DFT (r2SCAN) run on RbK3In4Sb4H4 [R3m] finished: ΔHf = -0.39 eV atom⁻¹
BEEF-vdW run on CaYAl2Si2 [C2/m] finished: mean density of states in a window of roughly ±0.4 eV centred on EF = 0.397 states/eV per atom
hybrid DFT (HSE06) run on Sr2IrGe [R3m], Ni substituting for Ir (NiIr), 14.3% Ni doping finished: mean density of states in a window of roughly ±0.4 eV centred on EF = 0.642 states/eV per atom
DFT (r2SCAN) run on WNi3Zn2(101) slab [P4/mmm], 5.1 Å slab finished: surface energy σ = 2.34 J/m²
DFT (r2SCAN) run on Rb2OsF6 [P-3m1] finished: length of lattice vector a = 5.968 Å, unit-cell parameter c = 4.764 Å
PET-OMat-S+D3(BJ) (machine-learned potential) run on MgHgZn2Te4 [I-42m] finished: bulk modulus B = 43 GPa
DFT (r2SCAN) run on PtAuAl2 [P21/c] finished: density ρ = 11.30 g/cm^3, mean NN distance = 2.522 Å, angle β between the conventional lattice vectors a and c = 90.17 °, mean Pt–neighbor distance (11 nearest neighbors) = 2.794 Å
mBEEF run on beta-W-type Nb3In, Ta substituting for In (TaIn), 1-in-8 replacement finished: mean density of states in a window of roughly ±0.4 eV centred on EF = 1.133 states/eV per atom